{"formula": "molybdenum diphosphide", "sg": "C2/m", "xc": "r2SCAN", "Mo d-band centre (occupied states only) [eV]": -3.52}